Computed values

- amorphous InGaZnO4 quenched at 270 K/ps, O atom (bonded to 2 In and 1 Ga; 3.90 Å from the defect) at an O vacancy (charge +2; the missing O was bonded to 2 In and 2 Zn; nearest metals In at 2.4 Å, Zn at 2.4 Å, In at 2.4 Å, Zn at 2.5 Å and Zn at 3.2 Å): LAK on r2SCAN geometries (remark: such values missed their lab check; a learned potential made the glass) quadrupole coupling C_Q of ¹⁷O 5.16 MHz